Simulation summary

[r²SCAN] Cu4Zn3Sn (Im-3m, #229), (321) facet: E_surf = 0.9 J/m^2
[GGA-PBEsol] Ti2WRe (Fm-3m), (110) surface: E_surf = 2.7 J/m^2
[r²SCAN] ZnRuS4 (P21/c, #14), (100) facet: E_surf = 0.7 J/m^2
[r²SCAN] Ti7MnFe16Si8 (R3m, #160), (11-20) facet: E_surf = 2.6 J/m^2